DFT results

- Zn3SiGe2P6 (space group C2): PBEsol+D3(BJ) (remark: doubtful: it includes the strain energy of another functional's geometry) energy of mixing from ZnGeP2 and ZnSiP2 in the P-4m2 structure -0.604 meV/atom